First-principles data

r²SCAN+rVV10 predicts that Rb3BAs2 (C2/c) has a rms displacement along one axis at 298 K (Rb) of 0.174 Å, a rms displacement along one axis at 298 K (B) of 0.138 Å and a rms displacement along one axis at 298 K (As) of 0.161 Å.
r²SCAN+rVV10 gives TlCdBr3 (Pnma) a rms displacement along one axis at 298 K (Tl) of 0.182 Å, a rms displacement along one axis at 298 K (Cd) of 0.146 Å and a rms displacement along one axis at 298 K (Br) of 0.145 Å.
r²SCAN+U gives UPO4Cl (Cmcm) a rms displacement along one axis at 298 K (U) of 0.073 Å, a rms displacement along one axis at 298 K (P) of 0.075 Å, a rms displacement along one axis at 298 K (O) of 0.105 Å and a rms displacement along one axis at 298 K (Cl) of 0.134 Å.
r²SCAN+rVV10 predicts that AuI (P42/ncm) has a rms displacement along one axis at 298 K (Au) of 0.172 Å and a rms displacement along one axis at 298 K (I) of 0.169 Å.
DFT (r2SCAN) gives Sr4LiSi4N8F (P4nc) a rms displacement along one axis at 298 K (Li) of 0.105 Å, a rms displacement along one axis at 298 K (Sr) of 0.077 Å, a rms displacement along one axis at 298 K (Si) of 0.054 Å, a rms displacement along one axis at 298 K (N) of 0.076 Å and a rms displacement along one axis at 298 K (F) of 0.096 Å.
DFT (r2SCAN) gives D022 Al3Ti a rms displacement along one axis at 298 K (Ti) of 0.060 Å and a rms displacement along one axis at 298 K (Al) of 0.075 Å.
r²SCAN+U predicts that CrF3 (R-3c) has a rms displacement along one axis at 298 K (Cr) of 0.068 Å and a rms displacement along one axis at 298 K (F) of 0.095 Å.
r²SCAN+rVV10 predicts that FeBa2S3 (Pnma) has a rms displacement along one axis at 298 K (Ba) of 0.098 Å, a rms displacement along one axis at 298 K (Fe) of 0.099 Å and a rms displacement along one axis at 298 K (S) of 0.099 Å.
DFT (r2SCAN) predicts that Rh3Te2 (Cmcm) has a rms displacement along one axis at 298 K (Rh) of 0.085 Å and a rms displacement along one axis at 298 K (Te) of 0.075 Å.
r²SCAN+rVV10 gives Ga2Ca2O2Se3 (P-3m1) a rms displacement along one axis at 298 K (Ca) of 0.094 Å, a rms displacement along one axis at 298 K (Ga) of 0.098 Å, a rms displacement along one axis at 298 K (O) of 0.104 Å and a rms displacement along one axis at 298 K (Se) of 0.096 Å.
DFT (r2SCAN) gives Pt3Ta2S8 (Pbam) a rms displacement along one axis at 298 K (Pt) of 0.085 Å, a rms displacement along one axis at 298 K (Ta) of 0.078 Å and a rms displacement along one axis at 298 K (S) of 0.089 Å.
r²SCAN+U gives NiF3 (R-3) a rms displacement along one axis at 298 K (Ni) of 0.072 Å and a rms displacement along one axis at 298 K (F) of 0.096 Å.